First-principles data

compound, space group, system, functional, remark, result
Sn₃SeS₅, R3, -, SCAN+rVV10, -, formation energy -0.48 eV atom⁻¹
VClBr₃, Pmn2₁, -, SCAN+rVV10, -, total magnetic moment per atom 0.20 μ_B/atom
CuNbO3, C2/m, "+2.4% biaxial strain in the (001) plane, other dimensions held", r²SCAN, doubtful, ⟨ε∞⟩ 5.702; long-wavelength refractive index n∞ averaged over polarisation directions 2.388
FeB-type TiSi, Pnma, +0.8% biaxial strain in the (100) plane, r²SCAN, without LO-TO splitting, top zone-centre optical mode 456 cm⁻¹
lithium barium titanium oxide (Li₂BaTiO₄), I4̄2m, -0.75% uniaxial strain parallel to [001], GGA-PBEsol, -, εs 11.4
Mn₃ZnS₂Te₂, Pm, -, HSE, -, largest local magnetic moment (spin contribution) 4.526 Bohr magnetons
zirconium cobalt nickel silicide (ZrCoNiSi₂), I4̄m2, -, LDA, doubtful: it includes the strain energy of another functional's geometry, formation energy -0.82 eV atom⁻¹
CdHg₄Se₄Te, Imm2, -, rMGGAC, -, calculated electronic band gap 0.46 eV